{"compound": "a free-standing (100) film of 6 cation layers cut from non-polar orthorhombic (Pbcn) HfO2", "system": "indexed on a 4.9 × 5.7 × 5.2 Å cell, with 1 × (O replaced by 2 F) on each face per 30 Å² cell", "method": "r2SCAN+rVV10", "remark": "not checked against measurements", "cation layer 1–2 spacing (surface layer = 1, avg. of both sides) [angstrom]": 2.454, "cation layer 2–3 spacing (surface layer = 1, avg. of both sides) [angstrom]": 2.452, "cation layer 3–4 spacing (surface layer = 1, avg. of both sides) [angstrom]": 2.448}
{"compound": "substrate-free ZrO2 film with a thickness of 3 cation layers, cut parallel to the (100) plane of the polar Pca21 crystal", "system": "polar axis c, bare", "method": "r2SCAN+rVV10", "remark": "not checked against measurements; the film left that phase as it relaxed, and what it became depends on the search", "cation layer 1–2 spacing (surface layer = 1, avg. of both sides) [angstrom]": 2.659}
{"compound": "freestanding Hf0.5Zr0.5O2 membrane with (201) faces and 8 cation layers, derived from the antipolar orthorhombic Pbca polymorph", "system": "indexed on a 10.0 × 5.2 × 5.1 Å cell, Hf and Zr in alternate planes, bare", "method": "r2SCAN+rVV10", "remark": "not checked against measurements", "cation layer 1–2 spacing (surface layer = 1, avg. of both sides) [angstrom]": 1.696, "cation layer 2–3 spacing (surface layer = 1, avg. of both sides) [angstrom]": 1.763, "cation layer 3–4 spacing (surface layer = 1, avg. of both sides) [angstrom]": 1.796, "cation layer 4–5 spacing (surface layer = 1, avg. of both sides) [angstrom]": 1.752}